## SrSe3 (Pc, monoclinic)
r²SCAN+rVV10 results
mean Bader basin volume (Sr): 19.6 Å³
mean Bader basin volume (Se): 31.1 Å³

## C10H12O2S4W (P-1, triclinic)
r²SCAN+rVV10 results
hole mass (at 11° from [111]): 1.3 m_e
hole mass (at 16° from b): 2.4 m_e
hole mass (at 17° from a): 20 m_e

## Mn4Co5Ga (P4/mmm)
DFT (r2SCAN) results
log moment slope with log volume: 0.43
hydrostatic bulk modulus: 190 GPa

## BaAl4O7 (Pmn21)
hybrid DFT (HSE06) results
computed band gap: 6.1 eV

## Au3GaSb (P21/m, monoclinic)
DFT (r2SCAN) results
formation energy: 0.0 eV per atom

## C24H28Ni2 (P-1)
r²SCAN+rVV10 results
distance to the next valence band of its spin: 0.71 eV

## Sc4Pd2AgGa (R-3m)
DFT (r2SCAN) results
states at the Fermi level: 0.59 per eV per atom

## Sc3Rh4Sn (R-3m, rhombohedral)
DFT (r2SCAN) results
mean Bader basin volume (Sc): 9.9 Å³
mean Bader basin volume (Rh): 21.1 Å³
mean Bader basin volume (Sn): 17.6 Å³